First-principles data

gaseous SeCl(NiPr2), name: chloro(diisopropylamido)selenium
functional: ωB97M-V//ωB97X-D3(BJ)
Cl 3p component of the MO hosting the attached electron after dissociation of the anion: 93 %
root-mean-square radius of the orbital occupied by the excess electron in the dissociated anion: 1.5 angstrom

Re atom inserted into amorphous W2N, largest-void insertion with ionic relaxation, mean of the per-site values
functional: r2SCAN
remark: this method missed its lab check; a learned potential made the glass; an estimate, as the glass settled further at some sites; the glass settled further at some sites; single hops understate the barrier to diffusion
E_sol at the TS of the minimum-barrier hop (vs. bulk Re): 2.91 eV

α-cristobalite SiO2(101), 4.9 nm⁻² F, + 3.7 nm⁻² HF, recoil ejection of OSiF2(OH) from the surface, 1.63 nm² cell, 0 K, one simulation of a 12.48 eV kick along the outward normal to the whole OSiF2(OH) unit, which is anchored by 1 O-Si bond and whose O sits 2.60 Å below the top atom
functional: r2SCAN molecular dynamics
ΔE_pot(t = 152.47 fs): 9.07 eV
ΔE_pot(t = 195.97 fs): 9.09 eV
ΔE_pot(t = 248.18 fs): 8.72 eV

an O vacancy with added N near the interface of amorphous Al2O3 on amorphous InGaZnO4, 6.6 Å into the amorphous InGaZnO4 from interface 2
functional: HSE06
remark: one site in one model; this method missed its lab check
Fermi-contact term A_iso for N-14, atom of highest spin density, q = 0: 18.1 MHz

amorphous In-Ga-Zn oxide (In:Ga:Zn = 1:3:6), O atom (neighbours Ga at 1.92 Å (which has 5 O), Zn at 1.97 Å (5 O), Zn at 1.98 Å (4 O), Zn at 2.08 Å (4 O)), defect-free, quenched sample 5
functional: r2SCAN ΔSCF
remark: not checked against measurements; a learned potential made the glass
O 1s core-level binding energy shift relative to the O average in the defect-free film: -0.10 eV

hydroxylated monoclinic HfO2(001), with 7.6 bridging OH per nm², then modified (added HF: 5.7 per nm²), recoil ejection of HfF from the surface, kick along the outward normal to the group HfF as a whole, which has 5 Hf-O and 1 Hf-F bonds to the surface and whose Hf lies 1.93 Å below the highest atom, 1.06 nm² cell at 0 K, one trajectory after a recoil of 13.02 eV, the departing fragment being the kicked atoms with any ligands that hung on them, less any that have broken away
functional: r2SCAN molecular dynamics
remark: may be off, as the trajectory didn't conserve energy well
m_sph of the departing fragment at t = 14.8 fs: 0.00 μ_B
m_sph of the departing fragment at t = 31.3 fs: 0.00 μ_B
m_sph of the departing fragment at t = 50.8 fs: 0.00 μ_B
m_sph of the departing fragment at t = 73.3 fs: 0.00 μ_B
m_sph of the departing fragment at t = 103.3 fs: 0.00 μ_B
m_sph of the departing fragment at t = 148.3 fs: 0.00 μ_B

Ta(N(CH3)2)4(SiH3) + SiH3N(CH3)2 product channel of the gas-phase Ta(N(CH3)2)5 + Si2H6 reaction
functional: ωB97X-D3(BJ)
distance between the Ta and N atoms of the reacting bond in the first reactant: 2.02 angstrom
Mayer bond order of the first reactant's reacting tantalum–nitrogen bond: 1.10
Hirshfeld charge of Ta in the first reactant: 0.73 e
length of the reacting Si–Si bond in the second reactant: 2.33 angstrom
Mayer bond index of the reacting Si–Si bond of the second reactant: 0.95
Hirshfeld charge of the reacting Si atom in the second reactant: 0.2 e

Mo(NH2)I4* dissociation to MoI4* + NH2* on β-Mo2N(001) (Mo/N termination)
functional: harmonic transition-state theory on optB88-vdW//rev-vdW-DF2
remark: the same calculation in rev-vdW-DF2 missed its lab check on barriers; close to its periodic image, so may depend on the cell's size; only an estimate, as no saddle converged; a reactant or product has no intact minimum; further bonds break past the saddle
log₁₀ of the forward rate constant kf (s⁻¹) at 200 °C: 5.9
log₁₀ of the forward rate constant kf (s⁻¹) at 300 °C: 7.2
log₁₀ of the forward rate constant kf (s⁻¹) at 400 °C: 8.2

initially bare NiSi(010), in the setting Pnma, whose b is the shortest axis, after adsorbing 28.3 O per nm², removal of one surface atom as Ni(g), 1.13 nm² cell
functional: r2SCAN+rVV10
remark: not checked against measurements; a rebuilt layer, which a real surface needn't reach; an upper bound; r2SCAN+rVV10's magnetism here may be an artefact; the starting surface has a lower form
removal energy of the most easily removed site found, with surface species providing any ligands: 4.94 eV

reaction Rh(cod)(Cp)* + O* → Rh(Cp)* + cyclo[CH(O)CH2CH2CHCHCH2CH2CH]* on Rh(211) precovered with 7.9 O per nm², 1.78 nm² cell, cod: 1,5-cyclooctadiene
functional: harmonic transition-state theory on rev-vdW-DF2
remark: this method missed its lab check on clean surfaces' barriers; the surface itself rearranges; the layer rearranges into a higher form than its reference, and a lower one may exist; an adsorbate's ring lies on the surface, and has nearly left its metal; the barrier may be too high, as the path starts above the reactants' lowest state; the barrier may be too low, as DFT didn't follow the whole path; DFT didn't follow the whole path; may be too fast, as any rise to the separated fragments isn't counted
200 °C forward rate constant per site at unit coverages, log10(k/s⁻¹): -2.7
300 °C forward rate constant per site at unit coverages, log10(k/s⁻¹): 0.3
400 °C forward rate constant per site at unit coverages, log10(k/s⁻¹): 2.4

single Ge atom adsorbed on Ru(0001) with a monolayer of H in the fcc hollow sites
functional: rev-vdW-DF2
remark: not checked against measurements
adatom binding energy relative to the free atom (negative = bound): -3.855 eV

In-Ga-Zn oxide (amorphous, 1:4:1 metal atomic ratio), 12 O atoms (those within 4 Å of the defect) at interstitial H (charge -1; as H on metal; nearest metals In at 1.9 Å, In at 2.1 Å, Ga at 2.8 Å, In at 3.0 Å and Ga at 3.0 Å)
functional: r2SCAN
remark: not checked against measurements; a learned potential made the glass; usually not the lowest form at this charge; without the cell's charged background, about 0.2 eV higher per unit of positive charge
initial-state ⟨EB(defect) − EB(no defect)⟩ for the O 1s level of the same atoms: -0.15 eV

ZnF2(110) carrying one additional ZnF2 formula unit, ligand transfer F* + AlCl(CH3)2 → CH3* + AlFCl(CH3), which hands CH3 to the added Zn atom (originally bonded to 5 F), A = 1.65 nm² per surface cell
functional: r2SCAN+rVV10
ZPE correction to Ea (from the adsorbed state): -0.01 eV
ΔZPE of the transition state relative to the separated reactants: 0.01 eV
zero-point correction to the adsorption energy before reaction: 0.03 eV

clean NiO(100) slab, reaction NiCl2(py)* + pyridine(g) → NiCl2(py)2* (py = pyridine) at a top Ni atom (originally bonded to 5 O), A = 1.38 nm² per surface cell
functional: rev-vdW-DF2//r2SCAN+rVV10
remark: not checked against measurements
reaction energy of the ligand's uptake: -0.68 eV

Na atom inserted into amorphous Sc2O3, defect charge +1, ensemble average over cells
functional: HSE06 on r2SCAN geometries
remark: not checked against measurements; a learned potential made the glass; a lower path may be missing
energy barrier to migrate 10 Å from the most stable site: 1.98 eV

(111)Si/SiO2 structure, Si atom (bonded to 1 H at 1.47 Å and 3 O at 1.63 to 1.65 Å; 1.6 Å from the defect's centre; 2.6 Å into the amorphous SiO2 from the interface) at an O dangling bond (backed by one Si) (charge 0; spin moment 1 μB; 4.2 Å into the amorphous SiO2 from the interface) in a stack
functional: PBEsol ΔSCF on HSE06 geometries
remark: atoms' shifts narrowly missed their lab check; one small model of the interface; the mean of any spin-split line; atoms move off their sites; the defect has rebonded away from its first site; the frozen core made Si's shifts 12% too large in test molecules; includes this model's interface dipole
Si 2p core-level shift relative to the mean binding energy inside defect-free Si: 3.18 eV

wurtzite GaN (P63mc), Ca on Ga's site next to Mn on Ga's site, net spin 3 μB at charge 0 and 4 μB at charge -1
functional: HSE06 + one-dimensional multiphonon theory
remark: from an extrapolated curve; other routes probably dominate; such values missed their lab check badly, and real capture can be far faster
hole capture cross section by direct multiphonon emission at 300 K for the defect in charge state -1: 6.6e-16 cm²
hole capture cross section by direct multiphonon emission at 150 K for the defect in charge state -1: 7.6e-16 cm²
hole capture cross section by direct multiphonon emission at 450 K for the defect in charge state -1: 9e-16 cm²
direct multiphonon rate coefficient for hole capture at T = 300 K into the defect with initial charge q = -1: 6.7e-09 cm³/s
activation energy of the hole capture cross section near 300 K for charge state -1: 0.01 eV

amorphous Hf2Si2O5N2, one He atom, at one cell's lowest site, centred 2.97 Å from the nearest atom of the undisturbed glass, closest contact He to O 2.98 Å, at rest
functional: r2SCAN+rVV10
remark: a learned potential made the glass
harmonic vibrational frequency of the guest's highest mode with the glass atoms frozen: 120 cm-1
2nd highest guest harmonic frequency in the frozen-host approximation: 90 cm-1

amorphous Al2O3 with 7.2 F per nm², ligand transfer F* + GeCl4 → Cl* + GeFCl3, which hands Cl to a top Al atom (originally bonded to 2 O and 2 F), 1.11 nm² cell
functional: r2SCAN+rVV10
remark: one patch of a glass that a learned potential made; the surface is metastable, as it has a lower form
equilibrium length of the newly formed Cl-Al bond in the optimized product structure: 2.08 angstrom

niobium trialuminide (I4/mmm, tetragonal), S at a vacancy trap on the Al sublattice, most favorable of the nonequivalent Al sites, S surrounded by 4 Nb and 8 Al, counting the cost of creating the vacancy, S supplied by H2S with H2 evolution, Al chemical potential from its elemental phase
functional: PBEsol on rescaled r2SCAN geometries
remark: not checked against measurements
solution energy without ZPE correction: 1.65 eV
dissolution energy with r2SCAN zero-point correction: 1.55 eV

O vacancy near the interface of SiO2 on the polar faces of GaN, GaN(000-1)/a-SiO2, N face, interface 2, distance 1.4 Å into a-SiO2
functional: TASK
remark: one site in one model; shallow levels aren't counted; includes a wider rearrangement of the stack
lowest-energy charge state with the Fermi level at the GaN valence band edge: 2 e
thermodynamically stable charge state at EF = E_CBM in GaN: 0.00 e

a-InGaO (In:Ga = 1:2), Ga atom (bonded to 6 O; 3.11 Å from the defect) at an O vacancy with one H 3.6 Å away (charge -1; as H on metal; the missing O was bonded to 1 In and 2 Ga; the metals nearest to the vacant site are In at 1.5 Å, Ga at 1.7 Å, In at 2.5 Å, Ga at 3.0 Å and Ga at 3.3 Å)
functional: r2SCAN
remark: not checked against measurements; a learned potential made the glass; metals trap two of the electrons, and in HSE06 such forms are almost never as stable as charge +1; without the cell's charged background, about 0.2 eV higher per unit of positive charge; with the core hole its sign may differ
initial-state chemical shift of the Ga 1s binding energy from its mean in the defect-free film: -0.33 eV
initial-state contribution to the Ga 1s binding energy shift, referenced to the same atom with no defect present: -0.16 eV

Al0.67Sc0.33N with dual cation substitution by Mg (4.17%) and Hf (4.17%) in the layered-hexagonal (h-BN-type) phase, layers held planar, fully relaxed, single Al28Sc16Hf2Mg2N48 SQS
functional: r2SCAN+rVV10
effective CN of Mg: 4.6
mean bond length at Mg sites: 2.123 angstrom
effective CN of N: 4.6
mean bond length at N sites: 2.029 angstrom

nitrogen at the Σ7 (321)[-111] symmetric tilt grain boundary in body-centered cubic tungsten, area per solute atom of 0.94 nm²
functional: PBEsol
remark: the same calculation in r2SCAN missed its lab check
energy change on moving the solute from an interstitial site in bulk W to the most stable segregation site: -2.25 eV

ordered AlSb0.75As0.25 (P-43m, cubic), interstitial Mg atom (Mg_i), atomically ordered alloy
functional: DD-RSH-CAM
remark: a lower state may be missing; the guest may have taken a host atom's site; spin-orbit coupling matters here, and is left out; this method missed its lab check
charge-state transition level (2+/0) referenced to the VBM: 0.87 eV
charge-state transition level (2+/0) under the CBM: 0.60 eV

La2O3(0001) (hexagonal, hydroxylated, 10.0 OH/nm²), C atom (bonded to O and 2 C) of intact adsorbed acetylacetone (enol), surface coverage 0.83 nm⁻²
functional: r2SCAN on r2SCAN+rVV10 geometries
remark: one of several forms of this termination; the surface is metastable, as it has a lower form; at best metastable, as a reacted form is lower; a bond of the surface opens
net Bader charge of the carbon atom in the ground state: 0.57 e

V_O with added S near the a-HfO2/a-In2O3 interface, within non-crystalline In2O3, 2.4 Å from interface no. 1
functional: TASK
remark: one site in one model; a metastable level in HSE06; the glass itself may hold the carrier; includes a wider rearrangement of the stack; the same calculation in HSE06 missed its lab check
trap energy ET − EV for the +3/+2 transition, with respect to the a-In2O3 valence band: 0.77 eV

single Au adatom at a square-microfacet (A-type) step on the Pd(111) surface
functional: PBEsol
remark: the same calculation in r2SCAN+rVV10 missed its lab check on barriers
activation energy for adatom hopping on the upper terrace: 0.127 eV
step-edge diffusion barrier (hopping along the step's foot): 0.441 eV
activation energy for hopping down over the step edge, starting at the upper edge: 0.406 eV
ESB for a descending hop (descent transition state relative to terrace transition state): 0.215 eV
step-descent barrier by exchange, from the upper step edge: 0.523 eV
Ehrlich-Schwoebel (ES) barrier, exchange mechanism, as descent saddle minus terrace saddle: 0.332 eV

Si2H6/Mo3Si(110) (Si termination, CO precoverage 3.0 nm⁻²), lateral cell area: 1.35 nm²
functional: RPBE//rev-vdW-DF2
remark: the same calculation in rev-vdW-DF2 missed its lab check on clean surfaces; an adsorbate has partly split
adsorption energy E_ads (negative = bound): -0.73 eV
weakening of adsorption relative to the clean surface (positive if weaker): 0.09 eV

bulk ZnSe (F-43m) in which 3.12% of the selenium sites are occupied by chlorine (impurity density 6.9×10²⁰ cm⁻³), periodic dopants in the neutral charge state, lattice vectors of the r2SCAN-relaxed undoped host, spin-orbit effects omitted
functional: TASK on r2SCAN geometries
remark: the same calculation in HSE06 missed its lab check; the sampled k-points may miss some valleys
height of the Fermi level above the valence band top: 3.776 eV
energy upshift ΔE of the fundamental absorption edge: 1.085 eV
electron optical effective mass: 0.420 mₑ
unscreened Drude plasma energy: 1.50 eV

β-trisilicon tetranitride, Sr-on-Si substitution (Sr_Si), 1×10²⁰ cm⁻³ defects in the -2 charge state, Sr displaced on relaxation into an interstitial–vacancy-like pair, without phonon–carrier scattering
functional: HSE06 (partly with r2SCAN force constants) + T-matrix and Boltzmann transport
remark: the same calculation in r2SCAN missed its lab check on dopants that give free carriers; the defect's scattering is probably a little low; this method makes the pure crystal's conductivity far too high
phonon thermal conductivity normal to the c-axis at 300 K: 51.9 W m⁻¹ K⁻¹
κL ∥ c at 300 K: 83.1 W m⁻¹ K⁻¹

reaction SiH2Cl2* → SiH2Cl* + Cl* on Si-terminated PtSi(011) (axes b < a < c) precovered with 3.8 CH2CHCH2 per nm², lateral cell area: 1.58 nm²
functional: harmonic transition-state theory on RPBE//rev-vdW-DF2
remark: the barrier may be too high, as the path starts above the reactants' lowest state; the layer rearranges into a higher form than its reference, and a lower one may exist; the reactant is unbound in this method, so this means little
log₁₀ of the forward rate constant kf (s⁻¹) at 200 °C: -4.0
log₁₀ of the forward rate constant kf (s⁻¹) at 300 °C: -1.2
log₁₀ of the forward rate constant kf (s⁻¹) at 400 °C: 0.7